DFT results

Task: estimate the r²SCAN result for Ba6MgAg2 (#71).
Answer: Ba 5d partial density of states at the Fermi level per eV per Ba atom 0.91 and Ag 4d partial density of states at the Fermi level per eV per Ag atom 0.020

Task: estimate the r²SCAN result for YFeBC (#129).
Answer: Y 4d partial density of states at the Fermi level per eV per Y atom 0.25, Fe 3d partial density of states at the Fermi level per eV per Fe atom 0.92, B 2p partial density of states at the Fermi level per eV per B atom 0.17 and C 2p partial density of states at the Fermi level per eV per C atom 0.27

Q: What does r²SCAN give for V6FeGe (#200)?
A: The V 3d partial density of states at the Fermi level per eV per V atom is 1.08, the Fe 3d partial density of states at the Fermi level per eV per Fe atom is 0.48, the Ge 4s partial density of states at the Fermi level per eV per Ge atom is 0.028 and the Ge 4p partial density of states at the Fermi level per eV per Ge atom is 0.15.

Task: estimate the r²SCAN result for BaPt3Ag2 (#191).
Answer: Ba 5d partial density of states at the Fermi level per eV per Ba atom 0.10, Pt 5d partial density of states at the Fermi level per eV per Pt atom 0.34 and Ag 4d partial density of states at the Fermi level per eV per Ag atom 0.039